With PW6B95-D3(BJ)//ωB97X-D3(BJ), we obtain for the product complex of the gas-phase ligand exchange ReF6 + Al(CH3)3 → Re(CH3)F5 + Al(CH3)2F (doublet) (remark: not checked against measurements; strong spin-orbit coupling is left out) a relative enthalpy ΔH at 298 K (isolated reactants taken as zero) of -210.9 kJ/mol.
Calculations on the complex of Rh(SiH3)Cl2 with HCl resulting from gas-phase silyl group transfer between RhCl3 and SiH4 (multiplicity = 1) with PW6B95-D3(BJ)//ωB97X-D3(BJ) (remark: not checked against measurements; a ground state's spin is unsure) yield a relative enthalpy ΔH at 298 K (isolated reactants taken as zero) of -141.8 kJ/mol.
Calculations on the pre-reactive complex for gas-phase ligand exchange between ScCl3 and Si2H6 to form ScHCl2 and SiH3SiH2Cl (multiplicity = 1) with r²SCAN-D4//ωB97X-D3(BJ) (remark: not checked against measurements) yield a relative enthalpy ΔH at 298 K (isolated reactants taken as zero) of -45.6 kJ/mol.
With ωB97M-V//ωB97X-D3(BJ), we obtain for the product complex of the gas-phase reaction HfCpCl3 + SiH(OSiH3)3 → HfHCl3 + Si(OSiH3)3(cyclo[CHCHCHCHCH]) (singlet; second reactant: a molecular model of a hydride; surface modeled: silica) (remark: not checked against measurements) a relative enthalpy ΔH at 298 K (isolated reactants taken as zero) of 97.2 kJ/mol.
Calculations on the Ru(CO)4···HI precursor complex on the gas-phase oxidative-addition pathway to RuHI(CO)4 (multiplicity = 1) with r²SCAN-D4//ωB97X-D3(BJ) (remark: not checked against measurements) yield a relative enthalpy ΔH at 298 K (isolated reactants taken as zero) of -48.5 kJ/mol.
Calculations on the product complex of the gas-phase reaction Ti(N(CH3)2)4 + C6H5OH → Ti(OC6H5)(N(CH3)2)3 + HN(CH3)2 (singlet; second reactant: a molecular model of a phenolic hydroxyl; surface modeled: an oxidised carbon mask, or a resist) with r²SCAN-D4//ωB97X-D3(BJ) (remark: not checked against measurements) yield a relative enthalpy ΔH at 298 K (isolated reactants taken as zero) of -116.5 kJ/mol.
Calculations on the product complex of the gas-phase protolysis RhCp(CO)2 + N2H4 → Rh(NH2NH)(CO)2 + CpH (multiplicity = 1) with PW6B95-D3(BJ)//ωB97X-D3(BJ) (remark: not checked against measurements) yield a relative enthalpy ΔH at 298 K (isolated reactants taken as zero) of 68.0 kJ/mol.
Calculations on the post-reaction complex of the ligand exchange GaF3 + Al(C2H5)3 → Ga(C2H5)F2 + Al(C2H5)2F in the gas phase (multiplicity = 1) with r²SCAN-D4//ωB97X-D3(BJ) (remark: not checked against measurements) yield a relative enthalpy ΔH at 298 K (isolated reactants taken as zero) of -331.8 kJ/mol.
With PW6B95-D3(BJ)//ωB97X-D3(BJ), we obtain for the product complex of the gas-phase ligand exchange Rh(C2H4)2(acac) + AlH3 → RhH(C2H4)2 + AlH2(acac) (singlet; acac: acetylacetonate) (remark: not checked against measurements) a relative enthalpy ΔH at 298 K (isolated reactants taken as zero) of -250.6 kJ/mol.
With ωB97M-V//ωB97X-D3(BJ), we obtain for the product complex of the gas-phase silylation Ni(CH2CHCH2)Cp + SiH2Cl2 → Ni(SiHCl2)Cp + CH3CHCH2 (multiplicity = 1) (remark: not checked against measurements) a relative enthalpy ΔH at 298 K (isolated reactants taken as zero) of -91.8 kJ/mol.
With PW6B95-D3(BJ)//ωB97X-D3(BJ), we obtain for the reactant complex of the gas-phase reaction Al(CH3CH(CH3)O)(CH3)2 + cyclo[OSiH2OSiH2] → Al(OSiH2OSiH2OCH(CH3)2)(CH3)2 (singlet; second reactant: a molecular model of a siloxane ring of two Si; surface modeled: silica) (remark: not checked against measurements) a relative enthalpy ΔH at 298 K (isolated reactants taken as zero) of -94.8 kJ/mol.
With PW6B95-D3(BJ)//ωB97X-D3(BJ), we obtain for the product complex of the gas-phase ligand exchange SiH2Cl2 + Al(N(CH3)2)3 → SiH2ClN(CH3)2 + Al(N(CH3)2)2Cl (singlet) (remark: not checked against measurements) a relative enthalpy ΔH at 298 K (isolated reactants taken as zero) of -185.1 kJ/mol.